compound  system  theory  remark  result
amorphous Ga-Zn-O with Ga:Zn = 1:1  O atom (neighbours Ga at 1.92 Å (which has 4 O), Ga at 1.94 Å (4 O), Ga at 2.02 Å (4 O), Zn at 2.05 Å (4 O); 3.96 Å from the defect) at an O vacancy (charge +2; the missing O was bonded to 2 Ga and 1 Zn; nearest metals Ga at 2.0 Å, Ga at 2.1 Å, Zn at 2.5 Å, Ga at 3.3 Å and Ga at 3.4 Å), broadening of 1 eV, energy axis shifted so the ZnO peak matches experiment  LAK with a full core hole on r2SCAN geometries  such values missed their lab check; a learned potential made the glass  oxygen K-edge photoabsorption onset (defined by σ reaching 0.25 Mb) 533.08 eV; center of gravity of the O K-edge absorption from 528 to 548 eV 538.75 eV; oxygen K-shell absorption peak energy Ep (only peak) 535.3 eV
amorphous Ga-Zn oxide (Ga:Zn = 1:5)  O atom (neighbours Zn at 1.88 Å (which has 4 O), Zn at 1.90 Å (4 O), Ga at 1.98 Å (5 O)), defect-free, quenched sample 6, 1 eV broadening, energy scale calibrated to ZnO's measured peak  LAK with a full core hole on r2SCAN geometries  such values missed their lab check; a learned potential made the glass  oxygen K-edge photoabsorption onset (defined by σ reaching 0.25 Mb) 531.55 eV; center of gravity of the O K-edge absorption from 528 to 548 eV 538.57 eV; position of the 1st of 3 absorption peaks at the O K edge 533.7 eV; absorption peak position E_peak at the O K edge (peak 2 of 3) 537.4 eV; position of the 3rd of 3 oxygen K-edge X-ray absorption peaks 544.7 eV
amorphous oxide with a metal composition of In:Ga:Zn = 3:2:1  O atom (neighbours Ga at 1.84 Å (which has 4 O), Ga at 1.86 Å (4 O), Zn at 2.13 Å (4 O), In at 2.62 Å (6 O)), defect-free quenched configuration #3, spectral broadening 1 eV, measured ZnO peak used as the energy calibration standard  LAK with a full core hole on r2SCAN geometries  such values missed their lab check; a learned potential made the glass  oxygen K-edge photoabsorption onset (defined by σ reaching 0.25 Mb) 532.41 eV; center of gravity of the O K-edge absorption from 528 to 548 eV 538.70 eV; position of the 1st of 2 absorption peaks at the O K edge 536.3 eV; absorption peak position E_peak at the O K edge (peak 2 of 2) 546.1 eV
amorphous In-Zn-O with In:Zn = 1:5  O atom (neighbours Zn at 1.88 Å (which has 4 O), Zn at 1.93 Å (4 O), In at 2.07 Å (5 O); 3.32 Å from the defect) at an O vacancy (charge 0; the missing O was bonded to 3 In; nearest metals In at 1.8 Å, In at 1.9 Å, In at 2.3 Å, Zn at 3.1 Å and Zn at 3.2 Å), broadening of 1 eV, energy axis shifted so the ZnO peak matches experiment  r2SCAN with a full core hole  such values missed their lab check; a learned potential made the glass  oxygen K-edge photoabsorption onset (defined by σ reaching 0.25 Mb) 530.42 eV; center of gravity of the O K-edge absorption from 528 to 548 eV 538.73 eV; position of the 1st of 5 absorption peaks at the O K edge 531.0 eV; absorption peak position E_peak at the O K edge (peak 2 of 5) 533.9 eV; position of the 3rd of 5 oxygen K-edge X-ray absorption peaks 536.5 eV; position of the 4th of 5 absorption peaks at the O K edge 541.6 eV
InGaZnO4 in a low-density amorphous state at 4.75 g/cm³  O atom (neighbours Ga at 1.80 Å (which has 4 O), Zn at 1.95 Å (4 O), In at 2.13 Å (5 O)), defect-free quenched configuration #7, spectral broadening 1 eV, measured ZnO peak used as the energy calibration standard  r2SCAN with half a core hole  such values missed their lab check; a learned potential made the glass  oxygen K-edge photoabsorption onset (defined by σ reaching 0.25 Mb) 532.17 eV; center of gravity of the O K-edge absorption from 528 to 548 eV 538.93 eV; position of the 1st of 2 absorption peaks at the O K edge 536.5 eV; absorption peak position E_peak at the O K edge (peak 2 of 2) 541.8 eV
amorphous In-Ga-O with In:Ga = 1:5  O atom (neighbours Ga at 1.86 Å (which has 4 O), Ga at 1.93 Å (5 O), In at 2.06 Å (5 O); 3.76 Å from the defect) at an O vacancy (charge 0; the missing O was bonded to 3 Ga; nearest metals Ga at 1.5 Å, Ga at 1.6 Å, Ga at 2.3 Å, In at 3.5 Å and Ga at 3.7 Å), broadening of 1 eV, energy axis shifted so the ZnO peak matches experiment  LAK with a full core hole on r2SCAN geometries  such values missed their lab check; a learned potential made the glass  oxygen K-edge photoabsorption onset (defined by σ reaching 0.25 Mb) 532.22 eV; center of gravity of the O K-edge absorption from 528 to 548 eV 538.58 eV; position of the 1st of 2 absorption peaks at the O K edge 535.1 eV; absorption peak position E_peak at the O K edge (peak 2 of 2) 541.0 eV
amorphous In-Zn oxide (In:Zn = 1:2)  O atom (neighbours Zn at 2.00 Å (which has 3 O), Zn at 2.02 Å (4 O), In at 2.11 Å (4 O), In at 2.31 Å (6 O); 2.66 Å from the defect) at an O vacancy (charge 0; the missing O was bonded to 2 In and 2 Zn; nearest metals In at 1.8 Å, Zn at 1.8 Å, Zn at 2.5 Å, In at 2.7 Å and Zn at 3.1 Å), 1 eV broadening, energy scale calibrated to ZnO's measured peak  r2SCAN with half a core hole  such values missed their lab check; a learned potential made the glass  oxygen K-edge photoabsorption onset (defined by σ reaching 0.25 Mb) 531.22 eV; center of gravity of the O K-edge absorption from 528 to 548 eV 538.29 eV; position of the 1st of 2 absorption peaks at the O K edge 535.4 eV; absorption peak position E_peak at the O K edge (peak 2 of 2) 545.7 eV
amorphous In-Ga oxide (In:Ga = 1:2)  O atom (neighbours Ga at 1.86 Å (which has 5 O), In at 2.09 Å (5 O), In at 2.10 Å (5 O)), defect-free, quenched sample 3, 1 eV broadening, energy scale calibrated to ZnO's measured peak  r2SCAN with a full core hole  such values missed their lab check; a learned potential made the glass  oxygen K-edge photoabsorption onset (defined by σ reaching 0.25 Mb) 531.76 eV; center of gravity of the O K-edge absorption from 528 to 548 eV 538.66 eV; position of the 1st of 4 absorption peaks at the O K edge 533.3 eV; absorption peak position E_peak at the O K edge (peak 2 of 4) 535.3 eV; position of the 3rd of 4 oxygen K-edge X-ray absorption peaks 538.2 eV; position of the 4th of 4 absorption peaks at the O K edge 546.4 eV
amorphous In-Ga-O with In:Ga = 2:1  O atom (neighbours Ga at 1.92 Å (which has 3 O), In at 2.19 Å (6 O), In at 2.21 Å (5 O), In at 2.42 Å (6 O); 2.7 Å from the defect) at an O vacancy (charge 0; the missing O was bonded to 2 In and 2 Ga; nearest metals Ga at 1.6 Å, Ga at 1.7 Å, In at 2.6 Å, In at 2.8 Å and Ga at 3.4 Å), broadening of 1 eV, energy axis shifted so the ZnO peak matches experiment  r2SCAN with a full core hole  such values missed their lab check; a learned potential made the glass; includes a lasting rearrangement of the glass  oxygen K-edge photoabsorption onset (defined by σ reaching 0.25 Mb) 531.60 eV; center of gravity of the O K-edge absorption from 528 to 548 eV 538.43 eV; position of the 1st of 4 absorption peaks at the O K edge 533.8 eV; absorption peak position E_peak at the O K edge (peak 2 of 4) 539.3 eV; position of the 3rd of 4 oxygen K-edge X-ray absorption peaks 542.2 eV; position of the 4th of 4 absorption peaks at the O K edge 546.9 eV
amorphous oxide with a metal composition of In:Ga:Zn = 2:1:1  O atom (neighbours Ga at 1.86 Å (which has 4 O), Zn at 2.04 Å (5 O), In at 2.18 Å (6 O), In at 2.46 Å (6 O)), defect-free quenched configuration #7, spectral broadening 1 eV, measured ZnO peak used as the energy calibration standard  r2SCAN with half a core hole  such values missed their lab check; a learned potential made the glass  oxygen K-edge photoabsorption onset (defined by σ reaching 0.25 Mb) 531.78 eV; center of gravity of the O K-edge absorption from 528 to 548 eV 538.66 eV; oxygen K-shell absorption peak energy Ep (only peak) 537.8 eV
amorphous oxide with a metal composition of In:Ga:Zn = 5:1:6  O atom (neighbours Zn at 1.94 Å (which has 3 O), Zn at 1.97 Å (4 O), Zn at 1.99 Å (3 O), Zn at 2.03 Å (4 O); 2.61 Å from the defect) at an O vacancy (charge 0; the missing O was bonded to 2 In and 2 Zn; nearest metals In at 1.7 Å, Zn at 1.7 Å, In at 2.4 Å, Zn at 2.7 Å and Zn at 3.1 Å), broadening of 1 eV, energy axis shifted so the ZnO peak matches experiment  r2SCAN with a full core hole  such values missed their lab check; a learned potential made the glass  oxygen K-edge photoabsorption onset (defined by σ reaching 0.25 Mb) 532.01 eV; center of gravity of the O K-edge absorption from 528 to 548 eV 538.40 eV; position of the 1st of 3 absorption peaks at the O K edge 535.1 eV; absorption peak position E_peak at the O K edge (peak 2 of 3) 538.5 eV; position of the 3rd of 3 oxygen K-edge X-ray absorption peaks 543.8 eV
amorphous oxide with a metal composition of In:Ga:Zn = 2:1:2  hydroxyl's O at interstitial H (charge +1)  r2SCAN with a full core hole  such values missed their lab check; a learned potential made the glass; some sites aren't minima in HSE06; some sites include a lasting rearrangement of the glass  average O K-edge XAS onset for the 6 atoms with 2 In and 1 Zn nearest neighbors (σ_abs = 0.25 Mb, 1 eV broadening, calibrated against the measured peak of ZnO) 533.29 eV; average O K-edge XAS onset for the 4 atoms with 1 In and 1 Zn nearest neighbors (σ_abs = 0.25 Mb, 1 eV broadening, calibrated against the measured peak of ZnO) 533.34 eV; average O K-edge XAS onset for the 4 atoms with 1 In and 2 Zn nearest neighbors (σ_abs = 0.25 Mb, 1 eV broadening, calibrated against the measured peak of ZnO) 533.62 eV; O K-edge XAS centroid (528–548 eV, 1 eV broadening, calibrated to the measured ZnO peak, averaged over 28 sites) 539.42 eV; centre of gravity of the oxygen K-edge X-ray absorption from 528 to 548 eV, with 1 eV broadening and the energy scale set by the measured ZnO peak, smallest of 28 site values 538.82 eV; centre of gravity of the oxygen K-edge X-ray absorption from 528 to 548 eV, with 1 eV broadening and the energy scale set by the measured ZnO peak, largest of 28 site values 539.94 eV
amorphous oxide with a metal composition of In:Ga:Zn = 2:3:1  O atom (of a hydroxyl; neighbours In at 2.20 Å (which has 6 O), In at 2.24 Å (5 O), In at 2.26 Å (5 O); H at 0.980 Å; 0.98 Å from the defect) at interstitial H (charge +1; as a hydroxyl; nearest metals Zn at 2.5 Å, Ga at 2.6 Å, In at 2.6 Å, In at 2.7 Å and In at 2.7 Å), broadening of 1 eV, energy axis shifted so the ZnO peak matches experiment  r2SCAN with half a core hole  such values missed their lab check; a learned potential made the glass  oxygen K-edge photoabsorption onset (defined by σ reaching 0.25 Mb) 533.39 eV; center of gravity of the O K-edge absorption from 528 to 548 eV 539.97 eV; position of the 1st of 2 absorption peaks at the O K edge 535.3 eV; absorption peak position E_peak at the O K edge (peak 2 of 2) 540.1 eV
amorphous In-Ga-Zn oxide (In:Ga:Zn = 4:1:1)  O atom (neighbours Ga at 1.80 Å (which has 4 O), In at 2.08 Å (5 O), In at 2.11 Å (6 O)), defect-free, quenched sample 5, 1 eV broadening, energy scale calibrated to ZnO's measured peak  LAK with a full core hole on r2SCAN geometries  such values missed their lab check; a learned potential made the glass  oxygen K-edge photoabsorption onset (defined by σ reaching 0.25 Mb) 532.08 eV; center of gravity of the O K-edge absorption from 528 to 548 eV 538.36 eV; position of the 1st of 3 absorption peaks at the O K edge 534.0 eV; absorption peak position E_peak at the O K edge (peak 2 of 3) 539.2 eV; position of the 3rd of 3 oxygen K-edge X-ray absorption peaks 541.6 eV
a-Ga2O3  O atom (of those within 4 Å) whose 1s level changes most at an O vacancy (charge 0)  r2SCAN with half a core hole  such values missed their lab check; a learned potential made the glass; some sites include a lasting rearrangement of the glass  mean O K-edge absorption onset over 33 sites (cross-section threshold 0.25 Mb, 1 eV broadening, calibrated to the measured ZnO peak) 532.59 eV; lowest site-resolved O K-edge NEXAFS onset (33 sites, threshold of 0.25 Mb, spectra broadened by 1 eV and calibrated to the experimental peak of ZnO) 531.80 eV; highest O K-edge XAS onset energy among 33 sites (at a cross section of 0.25 Mb, broadened by 1 eV, aligned to the experimental ZnO peak) 533.69 eV; spread (1 s.d.) of the X-ray absorption onset at the oxygen K edge among 33 sites 0.47 eV; arithmetic mean of the oxygen K-edge onsets of the 28 sites whose bonding environment is 3 Ga (defined at 0.25 Mb, 1 eV spectral broadening, energy axis calibrated with the measured ZnO peak) 532.66 eV
amorphous oxide with a metal composition of In:Ga:Zn = 1:3:2  O atom (of a hydroxyl; neighbours Zn at 2.01 Å (which has 4 O), In at 2.21 Å (5 O), Zn at 2.23 Å (4 O); H at 0.971 Å; 0.97 Å from the defect) at interstitial H (charge +1; as a hydroxyl; nearest metals Zn at 2.4 Å, In at 2.5 Å, Zn at 2.6 Å, Ga at 2.8 Å and Zn at 3.5 Å), broadening of 1 eV, energy axis shifted so the ZnO peak matches experiment  LAK with a full core hole on r2SCAN geometries  such values missed their lab check; a learned potential made the glass  oxygen K-edge photoabsorption onset (defined by σ reaching 0.25 Mb) 533.38 eV; center of gravity of the O K-edge absorption from 528 to 548 eV 539.27 eV; position of the 1st of 3 absorption peaks at the O K edge 535.0 eV; absorption peak position E_peak at the O K edge (peak 2 of 3) 539.7 eV; position of the 3rd of 3 oxygen K-edge X-ray absorption peaks 542.4 eV
amorphous In-Zn oxide (In:Zn = 2:1)  O atom (neighbours In at 2.07 Å (which has 5 O), In at 2.08 Å (6 O), In at 2.08 Å (5 O)), defect-free, quenched sample 5, 1 eV broadening, energy scale calibrated to ZnO's measured peak  r2SCAN with a full core hole  such values missed their lab check; a learned potential made the glass  oxygen K-edge photoabsorption onset (defined by σ reaching 0.25 Mb) 531.58 eV; center of gravity of the O K-edge absorption from 528 to 548 eV 538.39 eV; position of the 1st of 4 absorption peaks at the O K edge 533.5 eV; absorption peak position E_peak at the O K edge (peak 2 of 4) 536.7 eV; position of the 3rd of 4 oxygen K-edge X-ray absorption peaks 539.5 eV; position of the 4th of 4 absorption peaks at the O K edge 544.3 eV
amorphous In-Zn oxide (In:Zn = 1:1)  O atom (neighbours Zn at 2.05 Å (which has 4 O), In at 2.12 Å (6 O), In at 2.15 Å (5 O), In at 2.31 Å (7 O)), defect-free, quenched sample 7, 1 eV broadening, energy scale calibrated to ZnO's measured peak  r2SCAN with a full core hole  such values missed their lab check; a learned potential made the glass  oxygen K-edge photoabsorption onset (defined by σ reaching 0.25 Mb) 531.51 eV; center of gravity of the O K-edge absorption from 528 to 548 eV 538.41 eV; position of the 1st of 3 absorption peaks at the O K edge 533.2 eV; absorption peak position E_peak at the O K edge (peak 2 of 3) 536.5 eV; position of the 3rd of 3 oxygen K-edge X-ray absorption peaks 546.5 eV
amorphous Ga-Zn oxide (Ga:Zn = 2:1)  O atom (neighbours Ga at 1.86 Å (which has 4 O), Ga at 1.87 Å (4 O), Ga at 1.91 Å (4 O)), defect-free, quenched sample 7, 1 eV broadening, energy scale calibrated to ZnO's measured peak  LAK with a full core hole on r2SCAN geometries  such values missed their lab check; a learned potential made the glass  oxygen K-edge photoabsorption onset (defined by σ reaching 0.25 Mb) 532.95 eV; center of gravity of the O K-edge absorption from 528 to 548 eV 539.04 eV; position of the 1st of 2 absorption peaks at the O K edge 535.2 eV; absorption peak position E_peak at the O K edge (peak 2 of 2) 543.4 eV
amorphous oxide with a metal composition of In:Ga:Zn = 1:3:6  O atom (neighbours Ga at 1.81 Å (which has 4 O), Zn at 1.92 Å (4 O), Zn at 1.97 Å (4 O)), defect-free quenched configuration #8, spectral broadening 1 eV, measured ZnO peak used as the energy calibration standard  r2SCAN with a full core hole  such values missed their lab check; a learned potential made the glass  oxygen K-edge photoabsorption onset (defined by σ reaching 0.25 Mb) 532.35 eV; center of gravity of the O K-edge absorption from 528 to 548 eV 538.63 eV; position of the 1st of 4 absorption peaks at the O K edge 534.5 eV; absorption peak position E_peak at the O K edge (peak 2 of 4) 537.0 eV; position of the 3rd of 4 oxygen K-edge X-ray absorption peaks 541.2 eV; position of the 4th of 4 absorption peaks at the O K edge 546.5 eV
a-In2O3  random O atom, defectless  LAK with a full core hole on r2SCAN geometries  such values missed their lab check; a learned potential made the glass  mean O K-edge absorption onset over 56 sites (cross-section threshold 0.25 Mb, 1 eV broadening, calibrated to the measured ZnO peak) 531.50 eV; lowest site-resolved O K-edge NEXAFS onset (56 sites, threshold of 0.25 Mb, spectra broadened by 1 eV and calibrated to the experimental peak of ZnO) 530.96 eV; highest O K-edge XAS onset energy among 56 sites (at a cross section of 0.25 Mb, broadened by 1 eV, aligned to the experimental ZnO peak) 532.16 eV; spread (1 s.d.) of the X-ray absorption onset at the oxygen K edge among 56 sites 0.30 eV; arithmetic mean of the oxygen K-edge onsets of the 19 sites whose bonding environment is 3 In (defined at 0.25 Mb, 1 eV spectral broadening, energy axis calibrated with the measured ZnO peak) 531.26 eV; arithmetic mean of the oxygen K-edge onsets of the 37 sites whose bonding environment is 4 In (defined at 0.25 Mb, 1 eV spectral broadening, energy axis calibrated with the measured ZnO peak) 531.62 eV
amorphous Ga-Zn-O with Ga:Zn = 5:1  O atom (neighbours Ga at 1.87 Å (which has 4 O), Ga at 1.89 Å (4 O), Ga at 1.91 Å (4 O)), defect-free quenched configuration #6, spectral broadening 1 eV, measured ZnO peak used as the energy calibration standard  r2SCAN with half a core hole  such values missed their lab check; a learned potential made the glass  oxygen K-edge photoabsorption onset (defined by σ reaching 0.25 Mb) 533.38 eV; center of gravity of the O K-edge absorption from 528 to 548 eV 539.23 eV; position of the 1st of 2 absorption peaks at the O K edge 537.7 eV; absorption peak position E_peak at the O K edge (peak 2 of 2) 541.6 eV
amorphous oxide with a metal composition of In:Ga:Zn = 2:1:3  O atom (neighbours Ga at 1.84 Å (which has 4 O), Zn at 1.90 Å (4 O), Ga at 1.97 Å (5 O)), defect-free quenched configuration #5, spectral broadening 1 eV, measured ZnO peak used as the energy calibration standard  r2SCAN with a full core hole  such values missed their lab check; a learned potential made the glass  oxygen K-edge photoabsorption onset (defined by σ reaching 0.25 Mb) 532.41 eV; center of gravity of the O K-edge absorption from 528 to 548 eV 538.92 eV; position of the 1st of 4 absorption peaks at the O K edge 534.1 eV; absorption peak position E_peak at the O K edge (peak 2 of 4) 536.3 eV; position of the 3rd of 4 oxygen K-edge X-ray absorption peaks 539.7 eV; position of the 4th of 4 absorption peaks at the O K edge 546.2 eV
amorphous Ga-Zn-O with Ga:Zn = 1:2  O atom (neighbours Ga at 1.87 Å (which has 4 O), Zn at 1.98 Å (4 O), Zn at 2.00 Å (4 O), Zn at 2.09 Å (4 O)), defect-free quenched configuration #2, spectral broadening 1 eV, measured ZnO peak used as the energy calibration standard  r2SCAN with a full core hole  such values missed their lab check; a learned potential made the glass  oxygen K-edge photoabsorption onset (defined by σ reaching 0.25 Mb) 532.63 eV; center of gravity of the O K-edge absorption from 528 to 548 eV 538.52 eV; position of the 1st of 2 absorption peaks at the O K edge 534.3 eV; absorption peak position E_peak at the O K edge (peak 2 of 2) 537.4 eV
amorphous In-Ga-Zn oxide (In:Ga:Zn = 3:1:1)  O atom (neighbours Zn at 1.88 Å (which has 4 O), Zn at 1.97 Å (4 O), In at 2.09 Å (5 O)), defect-free, quenched sample 6, 1 eV broadening, energy scale calibrated to ZnO's measured peak  r2SCAN with a full core hole  such values missed their lab check; a learned potential made the glass  oxygen K-edge photoabsorption onset (defined by σ reaching 0.25 Mb) 530.89 eV; center of gravity of the O K-edge absorption from 528 to 548 eV 538.34 eV; position of the 1st of 3 absorption peaks at the O K edge 533.0 eV; absorption peak position E_peak at the O K edge (peak 2 of 3) 536.9 eV; position of the 3rd of 3 oxygen K-edge X-ray absorption peaks 540.5 eV
amorphous oxide with a metal composition of In:Ga:Zn = 1:2:1  O atom (neighbours Ga at 1.84 Å (which has 5 O), Ga at 1.86 Å (4 O), In at 2.15 Å (5 O)), defect-free quenched configuration #6, spectral broadening 1 eV, measured ZnO peak used as the energy calibration standard  LAK with a full core hole on r2SCAN geometries  such values missed their lab check; a learned potential made the glass  oxygen K-edge photoabsorption onset (defined by σ reaching 0.25 Mb) 532.55 eV; center of gravity of the O K-edge absorption from 528 to 548 eV 538.56 eV; position of the 1st of 3 absorption peaks at the O K edge 534.3 eV; absorption peak position E_peak at the O K edge (peak 2 of 3) 536.2 eV; position of the 3rd of 3 oxygen K-edge X-ray absorption peaks 547.2 eV
amorphous In-Zn-O with In:Zn = 1:3  O atom (neighbours Zn at 1.90 Å (which has 3 O), Zn at 2.01 Å (4 O), Zn at 2.02 Å (4 O), Zn at 2.04 Å (4 O); 2.41 Å from the defect) at an O vacancy (charge +2; the missing O was bonded to 4 Zn; nearest metals Zn at 1.9 Å, Zn at 2.1 Å, Zn at 2.4 Å, Zn at 2.9 Å and Zn at 2.9 Å), broadening of 1 eV, energy axis shifted so the ZnO peak matches experiment  r2SCAN with a full core hole  such values missed their lab check; a learned potential made the glass  oxygen K-edge photoabsorption onset (defined by σ reaching 0.25 Mb) 531.96 eV; center of gravity of the O K-edge absorption from 528 to 548 eV 538.64 eV; position of the 1st of 3 absorption peaks at the O K edge 534.7 eV; absorption peak position E_peak at the O K edge (peak 2 of 3) 539.8 eV; position of the 3rd of 3 oxygen K-edge X-ray absorption peaks 542.6 eV
amorphous oxide with a metal composition of In:Ga:Zn = 1:4:1  O atom (neighbours Ga at 1.97 Å (which has 6 O), In at 2.12 Å (6 O), Ga at 2.16 Å (5 O), In at 2.16 Å (6 O)), defect-free quenched configuration #3, spectral broadening 1 eV, measured ZnO peak used as the energy calibration standard  r2SCAN with half a core hole  such values missed their lab check; a learned potential made the glass  oxygen K-edge photoabsorption onset (defined by σ reaching 0.25 Mb) 532.12 eV; center of gravity of the O K-edge absorption from 528 to 548 eV 538.98 eV; position of the 1st of 3 absorption peaks at the O K edge 534.8 eV; absorption peak position E_peak at the O K edge (peak 2 of 3) 539.7 eV; position of the 3rd of 3 oxygen K-edge X-ray absorption peaks 542.0 eV
amorphous oxide with a metal composition of In:Ga:Zn = 1:1:2  O atom (neighbours Ga at 1.87 Å (which has 4 O), In at 2.09 Å (5 O), In at 2.21 Å (7 O), Zn at 2.44 Å (5 O)), defect-free quenched configuration #5, spectral broadening 1 eV, measured ZnO peak used as the energy calibration standard  r2SCAN with a full core hole  such values missed their lab check; a learned potential made the glass  oxygen K-edge photoabsorption onset (defined by σ reaching 0.25 Mb) 531.41 eV; center of gravity of the O K-edge absorption from 528 to 548 eV 538.51 eV; position of the 1st of 2 absorption peaks at the O K edge 532.9 eV; absorption peak position E_peak at the O K edge (peak 2 of 2) 538.3 eV